Simulation summary

We ran r2SCAN on substitutional Cl on Co sites at the CoSi(001)/TiN(111) interface (B20 CoSi, N-terminated TiN) (solute coverage 1 atom per 1.15 nm², 6:15 coincidence cell, 0° rotation, TiN strained 1.5% and -2.4%) (remark: not checked against measurements; an idealized interface, with no sites tried inside the TiN; may not be fully relaxed; the host has moments that may be an artifact; the interface was relaxed in a higher electronic state; the solute relaxes over 1 Å off that site) and found that its ΔE_seg for the lowest-energy segregation site, bulk CoSi substitutional reference (negative = attractive) is -4.50 eV.